First-principles data

| crystal | system | functional | remark | ¹¹⁵In C_Q [MHz] | electric-field-gradient (EFG) asymmetry η |
|---|---|---|---|---|---|
| amorphous InGaZnO4 | In atom (bonded to 5 O; 3.89 Å from the defect) at an O vacancy (charge +2; the missing O was bonded to 2 In and 1 Ga; nearest metals Ga at 2.1 Å, In at 2.5 Å, In at 2.5 Å, Ga at 2.6 Å and Ga at 3.3 Å) | r2SCAN | such values missed their lab check, which had only other elements; a learned potential made the glass | -80 | 0.89 |